NbW3S8 in #25 (-1.2% uniaxial strain along [001]) was studied in PBE+D3(BJ), where its volume equals 17.5 Å³/atom. zirconium titanate in #47 was studied in rigid-ion Morse (force field), where its volume equals 11.8 Å³/atom. Within PBE+D3(BJ), InGaS2 in #187 is found to have a volume of 23.8 Å³/atom. Within PET-OMat-S (machine-learned potential), TiMoN2 in #9 (-0.75% biaxial strain in the (100) plane) is found to have a volume of 9.9 Å³/atom. Within PBEsol, PbZnTe2 in #140 (at 4 GPa) is found to have a volume of 25.2 Å³/atom. Within PET-OMat-S (machine-learned potential), TaWMo2P4 in Pmm2 is found to have a volume of 14.9 Å³/atom. Within PET-OMAD-S+D3(BJ) (machine-learned potential), GeSc2SeTe3 in #44 (+3% uniaxial strain along [010]) is found to have a volume of 26.0 Å³/atom. BaSrPb2O6 in P4/mmm was studied in PBEsol, where its volume equals 15.4 Å³/atom.